Simulation summary

| Formula | Space group | System | Theory | Remark | Result |
|---|---|---|---|---|---|
| Zr5Se4 | I4/m | - | PBEsol | - | volume 21.4 Å³/atom |
| CoNi5 | Cmmm | - | optB88-vdW | - | density of states within about 0.2 eV of the Fermi level 1.379 states/eV per atom; spin polarisation near the Fermi level -77.83 %; largest spin moment on one atom 1.645 μB |
| CuCd2InS4 | I-42m | (100) surface, 14.1 Å film | r2SCAN | - | mean distance to the nearest neighbour 2.393 Å; distance between the film's outermost nuclei 14.20 Å; shortest distance between two atoms 2.136 Å |
| cinnabar-type HgSe | - | - | HSE06+D3 | - | lattice constant a 4.386 Å; lattice constant c 9.811 Å |
| NbNi4P2 | P4_2/mnm | - | PBEsol | - | volume 11.5 Å³/atom |
| InAlBP3 | Pmn2_1 | - | PBEsol | - | computed widest gap near the Fermi level 0.333 eV; computed gap between filled and empty levels 0.333 eV |
| Ta3Nb2Fe | Cmmm | (010) facet, slab thickness = 13.5 Å | PBEsol | doubtful | net moment 0.05 μB/atom |
| Y2CSe | P6_3/mmc | silicon on the carbon site (SiC), sublattice concentration 1/8 | r2SCAN | - | substitution energy 0.81 eV |
| AuZn2Ga | P4/mmm | (110) facet, slab thickness = 7.4 Å | r2SCAN | - | mean distance to the nearest neighbour 2.582 Å; distance between the film's outermost nuclei 5.084 Å; shortest distance between two atoms 2.567 Å |
| Ba3AlN3 | P6_3/m | (0001) facet, slab thickness = 11.1 Å | TM | - | electron affinity 2.35 eV |
| As3Se4 | R-3m | two-dimensional crystal, 2 monolayers | HISS | - | computed band gap 0.00 eV |
| Pd | - | substitutional titanium atom (TiPd), sublattice concentration 1/27 | HSE06 | - | density of states within about 0.4 eV of the Fermi level 1.132 states/eV per atom |
| V3Mo4 | R-3 | - | r2SCAN | - | density of states within about 0.4 eV of the Fermi level 0.721 states/eV per atom |
| IrIn3 | P42/mnm | Hg substituting for In (2-fold site), 1 in 24 | SG4 | - | density of states within about 0.4 eV of the Fermi level 0.327 states/eV per atom |
| Co2Pd2Ni3 | R3m | - | r2SCAN | - | lattice constant a 2.583 Å; lattice constant c 43.88 Å; density 9.961 g/cm³; mean distance to the nearest neighbour 2.501 Å; shortest distance between two atoms 2.457 Å |
| Ba2Ga3Si | P-6m2 | - | GAM | doubtful: it includes the strain energy of another functional's geometry | energy of formation -0.17 eV/atom |
| wurtzite GaAs | - | rhodium on the gallium site (RhGa), sublattice concentration 1/24 | PBEsol | - | substitution energy 1.64 eV |
| InAl3PAs3 | P3m1 | (11-20) surface, 10.1 Å film | PBEsol | - | computed smallest direct gap 1.478 eV |
| HfZrTi2As2 | Cmcm | - | AM05 | - | density of states within about 0.4 eV of the Fermi level 0.595 states/eV per atom |
| CoVO4 | Cmcm | (110) facet, slab thickness = 13.5 Å | MS-PBEl | doubtful: it includes the strain energy of another functional's geometry | surface energy 1.65 J/m2 |
| Ca2AuAg | Fm-3m | - | r2SCAN | - | density of states within about 0.4 eV of the Fermi level 0.601 states/eV per atom |
| Pt2S2SeTe | P2_1/m | bromine on the sulfur site (BrS) (site 1 of 2), sublattice concentration 1/8 | r2SCAN+D3(BJ) | - | lattice constant a 5.350 Å; lattice constant b 3.730 Å; lattice constant c 12.89 Å; mean distance from the doped site to its 3 nearest neighbours 2.658 Å; change in volume per atom 1.042 % |
| HfZr2Ti3N6 | P2/m | B substituting for N (next to 4 Ti and 2 Zr), 1 in 12 | SG4 | doubtful: it includes the strain energy of another functional's geometry | substitution energy 2.22 eV |
| Ir4Co | I4/m | - | PBEsol | - | elastic constant C13 232.2 GPa; elastic constant C33 524.7 GPa; elastic constant C44 254.4 GPa; largest spin moment on one atom 1.129 μB; Poisson's ratio (Hill average) 0.243; longitudinal speed of sound in a polycrystal 5.494 km/s |
| CsRb2Ag3P2 | R-3m | - | TM | - | computed band gap 1.17 eV |
| KBaTa2O6 | I4/mmm | - | PBEsol | - | density of states within about 0.4 eV of the Fermi level 0.168 states/eV per atom |
| NbPtCuNi3 | R3m | - | SevenNet-0 (machine-learned potential) | - | energy of formation -0.30 eV/atom |
| Sc2CdSnO6 | R3 | - | HSE06 | - | computed widest gap near the Fermi level 4.318 eV; computed gap between filled and empty levels 4.318 eV |
| MgAg8In2 | C2/m | (110) facet, slab thickness = 8.1 Å | PBEsol | - | work function 4.17 eV |
| Zn2GePbAs4 | Fmm2 | - | AM05 | - | computed band gap 0.00 eV |
| Al3B3P4As2 | Cm | neutral Al vacancy (site 1 of 3), 48-atom cell, from the pure elements | HSE06 | doubtful: it includes the strain energy of another functional's geometry | defect formation energy 2.62 eV |
| Cu8GaAl2 | P-1 | nickel on the copper site (NiCu) (site 3 of 4), sublattice concentration 1/24 | r2SCAN | - | density of states within about 0.4 eV of the Fermi level 0.262 states/eV per atom |